rhombohedral Mg4PdZn2(0001) [R-3m], 7.2 Å thick layer / BEEF-vdW / WF 3.6 eV